{"compound": "cluster of 3 Mg atoms on α-cristobalite SiO2(101) terminated by 2.4 OSi(CH3)3 and 2.4 OH groups per square nanometer", "system": "most stable cluster geometry obtained, surface reaction not included", "method": "r2SCAN+rVV10", "remark": "this method missed its lab check; may include a change of the surface itself; an atom lies within the surface", "energy per metal atom referenced to the bulk phase of the metal [eV]": 1.40, "binding energy per atom relative to free atoms (positive = bound) [eV]": 0.42}
{"compound": "Si-substituted Ni site at the metastable NiAl(110)–N-terminal wurtzite AlN(000-1) coincidence-lattice interface", "system": "energetically preferred site, 0.93 nm² of interface per solute atom, 8:11 surface cells matched at 12.4°, mismatch strain of 3.7% and -2.7% taken up by AlN", "method": "DFT (r2SCAN)", "remark": "an idealized interface, with no sites tried inside the AlN; the clean interface may be only metastable", "distance between the silicon solute and its closest nitrogen neighbor [Å]": 1.85, "distance between the silicon solute and its closest nickel neighbor [Å]": 2.27, "Bader charge of solute Si [e]": 0.46, "Voronoi cell volume of the Si solute [Å³]": 13.6}
{"compound": "reaction Rh(EtCp)* → Rh(cyclo[C(CHCH3)CHCHCHCH])* + H* on Rh(100)", "method": "harmonic transition-state theory on rev-vdW-DF2", "remark": "this method missed its lab check on barriers", "200 °C forward rate constant, log10(k/s⁻¹)": 5.9, "300 °C forward rate constant, log10(k/s⁻¹)": 7.1, "400 °C forward rate constant, log10(k/s⁻¹)": 8.0}
{"compound": "gaseous WF6(NMe3)", "system": "name: hexafluoro(trimethylamine)tungsten", "method": "G0W0@ωB97X-D3(BJ)//ωB97X-D3(BJ)", "remark": "not checked against measurements", "binding energy of the occupied level numbered 7 from the HOMO, degenerate sets counted once [eV]": 14.5, "binding energy of the occupied level numbered 8 from the HOMO, degenerate sets counted once [eV]": 14.9, "binding energy of the occupied level numbered 9 from the HOMO, degenerate sets counted once [eV]": 15.2, "binding energy of the occupied level numbered 10 from the HOMO, degenerate sets counted once [eV]": 15.4, "binding energy of the occupied level numbered 11 from the HOMO, degenerate sets counted once [eV]": 15.8, "binding energy of the occupied level numbered 12 from the HOMO, degenerate sets counted once [eV]": 16.7}
{"compound": "surface-hydroxylated m-HfO2(001) (7.6 OH_br/nm²)", "system": "surface O atom (bonded to Hf, and to Hf of the adsorbate; 0.7 Å above the adsorbate-free surface's top heavy atom) beside the adsorbed product of the step O-H* + (O)2HfCl2* → (O)3HfCl* + HCl (earlier: HfCl4 binds at O-H and loses Cl as HCl, then the grafted group loses Cl as HCl to another O-H), adsorbed at a surface density of 0.95 × 10¹⁴ per cm²", "method": "HSE06 ΔSCF on r2SCAN+rVV10 geometries", "remark": "its lab check passed, but had no case like this; the product may have lower forms", "O 1s binding energy (referenced to the vacuum level of the adsorbate-free surface, calibrated to one measured line) [eV]": 534.43, "binding energy offset of the oxygen 1s photoemission peak from the substrate's own peak [eV]": -0.88}
{"compound": "C-type yttrium sesquioxide", "system": "substitutional zinc impurity at the yttrium site, charge -2, spin 1/2, on the Y site with 6 O at a mean 2.28 Å, about C1 symmetry, nucleus: O with 4 Y at 2.22 to 2.29 Å, 3.67 Å from the atom with the most spin", "method": "r2SCAN on HSE06 geometries", "remark": "this charge is never the stable one; in a test radical the isotropic part was over 25% off the all-electron value", "¹⁷O Fermi contact term [MHz]": -18.7, "uniaxial hyperfine constant b of the oxygen-17 nucleus (A∥ = a + 2b) [MHz]": -4.24}
{"compound": "O-centered Hf₂O dangling bond near the monolayer MoS2–amorphous HfO2 interface after H addition", "system": "distance from interface 2 into the amorphous HfO2: 1.4 Å", "method": "HSE06+D3(BJ)", "remark": "one site in one model; shallow levels aren't counted; a lower structure may be missing", "equilibrium defect charge for any Fermi-level position within the band gap of monolayer MoS2 [e]": 0.00}
{"compound": "ordered Hf0.5Zr0.5O2", "space_group": "No. 7", "system": "substitutional tungsten impurity at the hafnium site adjacent to a substitutional yttrium impurity at the hafnium site, atomically ordered alloy, global-minimum geometry for each charge state q", "method": "DFT (r2SCAN)", "remark": "the supercell may bias an open shell's anisotropy; not checked against measurements", "biaxial strain coefficient of the formation energy, (001) plane, tensile strain positive, charge state q = 0 [meV/%]": -45, "strain coefficient of the formation energy for uniaxial stress along [100], tension positive, charge state q = 0 [meV/%]": -10}
{"compound": "amorphous Ga-Zn oxide (Ga:Zn = 1:1)", "system": "Zn atom (with a share of the trapped electrons; neighbours O at 1.95, 2.07 and 2.10 Å; nearest metal Ga at 2.43 Å; 1.54 Å from the defect) at an O vacancy (charge 0; the missing O was bonded to 1 Ga and 2 Zn; nearest metals Ga at 1.4 Å, Zn at 1.5 Å, Zn at 1.8 Å, Ga at 3.3 Å and Ga at 3.4 Å)", "method": "DFT (r2SCAN)", "remark": "a learned potential made the glass", "Δns in the atomic sphere relative to the same atom without the defect": 0.07}
{"compound": "elementary step RuO4* → RuO3* + O* at the Al/Ru-terminated (110) surface of RuAl", "method": "RPBE//rev-vdW-DF2", "remark": "this method puts whole depositions too far uphill", "surface reaction energy ΔE, each adsorbate in its own cell [eV]": -0.53}
{"compound": "Hf_Si defect 4.5 Å beneath the Mo/Si-terminated tetragonal MoSi2(110) surface", "method": "BEEF-vdW on rescaled rev-vdW-DF2 geometries", "remark": "the same calculation in rev-vdW-DF2 missed its lab check on pure metals", "energy to replace one silicon atom with hafnium using the elemental solids as reservoirs [eV]": 1.63}
{"compound": "clean Co(0001) surface", "system": "C atom (bonded to 2 H, C and I) of intact adsorbed EtI, adsorbed at a surface density of 1.19 × 10¹⁴ per cm²", "method": "r2SCAN on r2SCAN+rVV10 geometries", "remark": "at best metastable, as a reacted form is lower", "ground-state q_Bader(C) [e]": -0.19, "q_Bader(C) with the core hole (hole charge included) [e]": -1.12, "number of electrons gained by the adsorbate on core-hole formation from Bader analysis, which overestimates the charge transfer": 0.94}